At the r2SCAN+rVV10 level, benzotriazole adsorbed on α-cristobalite SiO2(101) with 4.9 single silanols per nm² (intact molecule, surface coverage 0.61 nm^-2) (remark: this method missed its lab check) shows an adsorption energy E_ads (negative = exothermic) of -1.13 eV.